Simulation summary

According to RPBE, In diffusion along the Σ5 (210)[001] symmetric tilt grain boundary in fcc Rh (remark: the same calculation in r2SCAN missed its lab check) has a ΔE_seg (reference: most stable solute site in bulk Rh, negative = segregation favored) of -0.75 eV.

At the r2SCAN level, migration of molybdenum in the plane of the coincidence interface between Rh(111) and the N-terminated (111) face of TiN (surface cell ratio 16:13, misorientation 13.9°, ε1 = -0.4% and ε2 = -0.4% in TiN) (remark: this method missed its lab check; an idealized interface) shows a ΔE_seg (reference: most stable solute site in bulk Rh, negative = segregation favored) of -0.47 eV.

At the RPBE level, interphase-boundary diffusion of Cu along coincidence-matched Rh(111)/Al-terminated α-Al2O3(0001) (surface cell ratio 3:1, misorientation 30°, ε1 = -2.2% and ε2 = -2.2% in Al2O3) (remark: the same calculation in r2SCAN missed its lab check; an idealized interface; the cell's two interfaces act on each other across the thin layer) shows a ΔE_seg (reference: most stable solute site in bulk Rh, negative = segregation favored) of -0.28 eV.

At the r2SCAN level, Ti diffusion along the coincidence interface of Rh(111) with Ta-terminated WC-type TaN(0001) (matched at 16:13 surface cells, rotated by 13.9°, TaN strained by 1.5% and 1.5%) (remark: this method missed its lab check; an idealized interface) shows a ΔE_seg (reference: most stable solute site in bulk Rh, negative = segregation favored) of 0.19 eV.